{"compound": "bare (110) face of molybdenum", "system": "reaction Ru(C6H6)(chd) → Ru(C6H6)* + chd* (Ru(C6H6)(chd) = (benzene)(1,3-cyclohexadiene)ruthenium), surface cell area 1.12 nm², p = 10 Pa", "method": "transition-state theory on r²SCAN+rVV10", "remark": "this method missed its lab check on sticking probabilities; crowded by its periodic images; from a constrained structure, not a true saddle; the adsorbed molecule has a nearly broken bond; with estimated vibrations", "Arrhenius activation energy referenced to the adsorbed state at 250 °C [eV]": 0.82, "log₁₀ of the Arrhenius prefactor for the surface reaction starting from the adsorbed state, in s⁻¹, at 250 °C": 13.0, "lg(k/s⁻¹) for the reaction starting from the adsorbed state, 250 °C": 5.1, "log10 of the forward turnover frequency in s⁻¹ at 250 °C, neglecting the reverse reaction": 4.1}
{"compound": "amorphous HfO2 with 6.7 OH per nm²", "system": "reaction Hf(NMe2)4 → HfC8H24N4(H)* (in which the surface's O-H bond parts, with what it took from the surface in brackets; Hf(NMe2)4 = tetrakis(dimethylamido)hafnium) at a full inhibitor layer of benzenethiol (bound by PhSH + OH* → C6H5S* + H2O; 4.2 per nm²), 1.19 nm² cell, gas at 10 Pa", "method": "transition-state theory on ωB97M-V//r²SCAN+rVV10", "remark": "not checked against measurements; an unconfirmed saddle; one patch of a glass that a learned potential made; other bonds change too; with estimated vibrations", "Arrhenius activation energy referenced to the adsorbed state at 250 °C [eV]": 2.30, "lg(k/s⁻¹) for the reaction starting from the adsorbed state, 250 °C": -12.2, "log10 of the forward turnover frequency in s⁻¹ at 250 °C, neglecting the reverse reaction": -20.4}
{"compound": "methylated amorphous SiO₂ with 2.8 Si-CH₃/nm² and 1.4 OH/nm² (model of SiOCH)", "system": "reaction Ru(tmm)(CO)3 → Ru(tmm)(CO)2* + CO (Ru(tmm)(CO)3 = tricarbonyl(trimethylenemethane)ruthenium) at a full inhibitor layer of (dimethylamino)dimethyl(octyl)silane (bound by SiMe2(nOct)(NMe2) + H* → SiC10H23* + C2H7N; 0.7 per nm²), surface cell area 1.45 nm², p = 10 Pa", "method": "transition-state theory on r²SCAN+rVV10", "remark": "not checked against measurements; one patch of a glass that a learned potential made; the slab may have a lower form; with estimated vibrations", "Arrhenius activation energy referenced to the adsorbed state at 250 °C [eV]": 1.94, "log₁₀ of the Arrhenius prefactor for the surface reaction starting from the adsorbed state, in s⁻¹, at 250 °C": 13.1, "lg(k/s⁻¹) for the reaction starting from the adsorbed state, 250 °C": -5.6, "log10 of the backward rate constant (s⁻¹) at 250 °C": 9.5, "Arrhenius activation energy of the gaseous product's desorption step, 250 °C [eV]": 0.19, "lg(A/s⁻¹), desorption of the gaseous product, T = 250 °C": 14.0}
{"compound": "bare (111) face of copper", "system": "reaction Ru(EtCp)2 → C14H17Ru* + H* (by C-H scission; Ru(EtCp)2 = bis(ethylcyclopentadienyl)ruthenium) at a full inhibitor layer of iodoethane (bound by EtI → C2H5* + I*; 2.7 per nm²), less one molecule per cell,, surface cell area 1.48 nm², p = 10 Pa", "method": "transition-state theory on optB88-vdW//r²SCAN+rVV10", "remark": "not checked against measurements; an unconfirmed saddle; with estimated vibrations", "Arrhenius activation energy referenced to the adsorbed state at 250 °C [eV]": 1.02, "lg(k/s⁻¹) for the reaction starting from the adsorbed state, 250 °C": 4.1, "log10 of the backward rate constant (s⁻¹) at 250 °C": 6.2, "log10 of the reaction probability at 250 °C": -3.4}
{"compound": "bare (0001) face of ruthenium", "system": "reaction HfCp(NMe2)3 → C11H22HfN3* + H* (by C-H scission; HfCp(NMe2)3 = (cyclopentadienyl)tris(dimethylamido)hafnium) at a full inhibitor layer of trimethylamine (bound by NMe3 → C3H8N* + ½ H2; 3.2 per nm²), surface cell area 1.57 nm², p = 10 Pa", "method": "transition-state theory on optB88-vdW//r²SCAN+rVV10", "remark": "not checked against measurements; an unconfirmed saddle; the inhibitors move aside, over an unknown barrier; with estimated vibrations", "Arrhenius activation energy referenced to the adsorbed state at 250 °C [eV]": 1.27, "lg(k/s⁻¹) for the reaction starting from the adsorbed state, 250 °C": -3.9, "log10 of the backward rate constant (s⁻¹) at 250 °C": 8.5, "log10 of the reaction probability at 250 °C": -14.6}
{"compound": "amorphous Si₃N₄ with surface densities of 4.3 NH₂ and 4.3 NH per nm²", "system": "reaction NH2* + benzotriazole → C6H4N3* + NH3, surface cell area 1.16 nm², p = 10 Pa", "method": "transition-state theory on HSE06-D3(BJ)//r²SCAN+rVV10", "remark": "r2SCAN+rVV10 missed its lab check on sticking probabilities; its edge-sharing tetrahedra may be unusually reactive; one patch of a glass that a learned potential made; the saddle may be that of another motion; the slab has a lower form", "Arrhenius activation energy referenced to the adsorbed state at 250 °C [eV]": 1.26, "lg(k/s⁻¹) for the reaction starting from the adsorbed state, 250 °C": 0.8, "log10 of the backward rate constant (s⁻¹) at 250 °C": 3.8, "log10 of the reaction probability at 250 °C": -6.2}
{"compound": "a-TiO₂ with an OH site density of 4.1 sites/nm²", "system": "reaction O-H* + MoO2Cl2 → O-MoO2Cl* + HCl at a full inhibitor layer of 3-hexyne (bound by hexyne + H* → C6H11*; 2.7 per nm²), surface cell area 1.46 nm², p = 10 Pa", "method": "transition-state theory on HSE06-D3(BJ)//r²SCAN+rVV10", "remark": "not checked against measurements; an unconfirmed saddle; one patch of a glass that a learned potential made; with estimated vibrations", "Arrhenius activation energy referenced to the adsorbed state at 400 °C [eV]": 0.08, "lg(k/s⁻¹) for the reaction starting from the adsorbed state, 400 °C": 12.6, "log10 of the reaction probability at 400 °C": -0.4}
{"compound": "a-Al₂O₃ with an OH site density of 7.2 sites/nm²", "system": "reaction O-H* + MoO2Br2 → O-MoO2Br* + HBr at a full inhibitor layer of acetylacetone (enol) (bound by Hacac + OH* → C5H7O2* + H2O; 3.6 per nm²), less one molecule per cell,, surface cell area 1.11 nm², p = 10 Pa", "method": "transition-state theory on rev-vdW-DF2//r²SCAN+rVV10", "remark": "not checked against measurements; an unconfirmed saddle; one patch of a glass that a learned potential made; the slab has a lower form; with estimated vibrations", "Arrhenius activation energy referenced to the adsorbed state at 400 °C [eV]": 0.48, "lg(k/s⁻¹) for the reaction starting from the adsorbed state, 400 °C": 9.6, "log10 of the backward rate constant (s⁻¹) at 400 °C": 11.4, "log10 of the reaction probability at 400 °C": -2.6}
{"compound": "bare (110) face of tungsten", "system": "reaction C4H9* + H2 → C4H10 + H* at a full inhibitor layer of butanethiol (bound by BuSH → C4H9* + S* + ½ H2; 2.7 per nm²), surface cell area 1.48 nm², p = 10 Pa", "method": "transition-state theory on r²SCAN+rVV10", "remark": "this method missed its lab check on layers' densities and losses; a higher saddle may lie on the way", "Arrhenius activation energy referenced to the adsorbed state at 250 °C [eV]": 0.08, "log₁₀ of the Arrhenius prefactor for the surface reaction starting from the adsorbed state, in s⁻¹, at 250 °C": 10.1, "lg(k/s⁻¹) for the reaction starting from the adsorbed state, 250 °C": 9.3, "log10 of the backward rate constant (s⁻¹) at 250 °C": 4.2, "log10 of the reaction probability at 250 °C": -2.9}
{"compound": "Cu₂O(100) with 5.6×10¹⁴ cm⁻² bridging OH (copper native oxide model)", "system": "reaction O-H* + MoCl5 → O-MoCl4* + HCl at a full inhibitor layer of acetic acid (bound by AcOH + OH* → C2H3O2* + H2O; 5.6 per nm²), less one molecule per cell,, surface cell area 1.43 nm², p = 10 Pa", "method": "transition-state theory on optB88-vdW//r²SCAN+rVV10", "remark": "not checked against measurements; an unconfirmed saddle; with estimated vibrations", "Arrhenius activation energy referenced to the adsorbed state at 400 °C [eV]": 1.08, "lg(k/s⁻¹) for the reaction starting from the adsorbed state, 400 °C": 5.1, "log10 of the reaction probability at 400 °C": -4.6}
{"compound": "clean TiN(100) surface", "system": "reaction [C4H9S]* + W(CO)6 → [C4H9S]W(CO)5* + CO at a full inhibitor layer of butanethiol (bound by BuSH → C4H9S* + ½ H2; 5.6 per nm²), surface cell area 1.78 nm², p = 10 Pa", "method": "transition-state theory on r²SCAN+rVV10", "remark": "not checked against measurements; from a constrained structure, not a true saddle; its electronic state is in doubt; the reference layer relaxed to a lower form; with estimated vibrations", "Arrhenius activation energy referenced to the adsorbed state at 250 °C [eV]": 4.98, "log₁₀ of the Arrhenius prefactor for the surface reaction starting from the adsorbed state, in s⁻¹, at 250 °C": 10.8, "lg(k/s⁻¹) for the reaction starting from the adsorbed state, 250 °C": -37.2}
{"compound": "a-Ta₂O₅ with an OH site density of 4.7 sites/nm²", "system": "reaction O-H* + Mo(cht)(CO)3 → O-Mo(CO)3(cht·H)* (Mo(cht)(CO)3 = tricarbonyl(cycloheptatriene)molybdenum), surface cell area 1.27 nm², p = 10 Pa", "method": "transition-state theory on r²SCAN+rVV10", "remark": "this method missed its lab check on sticking probabilities; one patch of a glass that a learned potential made; the saddle may be that of another motion; the slab has a lower form; with estimated vibrations", "Arrhenius activation energy referenced to the adsorbed state at 250 °C [eV]": 1.19, "log₁₀ of the Arrhenius prefactor for the surface reaction starting from the adsorbed state, in s⁻¹, at 250 °C": 12.8, "lg(k/s⁻¹) for the reaction starting from the adsorbed state, 250 °C": 1.4, "log10 of the backward rate constant (s⁻¹) at 250 °C": 5.8, "log10 of the forward turnover frequency in s⁻¹ at 250 °C, neglecting the reverse reaction": -0.7}